First-principles data

Compound & Symmetry & Case & Functional & Result \\
\hline
TaVN2 & Imm2 & (100) surface, 4.3 Å film & MACE-MPA-0 (machine-learned potential) & surface energy 2.09 J/m² \\
tungsten(IV) selenide (WSe2) & - & W-site Mo in a sheet, 1 in 12 & PBEsol & calculated widest gap near the Fermi level 1.593 eV; calculated gap between filled and empty levels 1.593 eV \\
Hf2TiSe6 & R-3 & sheet, 2 layers & PBE+D3(BJ) & work function 5.27 eV \\
ZrHfSi2O8 & I-4m2 & - & PBE & calculated band gap 4.54 eV \\